Calculations on a Ni interstitial in GaN (charge +1, spin 1/2, about Cs symmetry, nucleus: Ga with 4 N at 1.94 to 1.95 Å, 3.92 Å from the atom with the most spin, mean of 2 alike) with HSE (remark: the isotropic part lacks core polarization) yield a gallium-69 contact hyperfine constant of 55.4 MHz and a ⁶⁹Ga anisotropic hyperfine parameter b (A∥ = a + 2b) of 4.09 MHz.

Calculations on N replacing O adjacent to a vacancy on the O sublattice in monoclinic Ga2O3 (charge +2, spin 1/2, on the O site with 4 Ga at a mean 2.01 Å and the O site with 3 Ga at a mean 1.87 Å, about C1 symmetry, nucleus: Ga with 6 O at 1.92 to 2.09 Å, 3.43 Å from the atom with the most spin) with PBEsol on HSE06 geometries (remark: the isotropic part lacks core polarization) yield a gallium-69 contact hyperfine constant of -8.56 MHz and a ⁶⁹Ga anisotropic hyperfine parameter b (A∥ = a + 2b) of 0.34 MHz.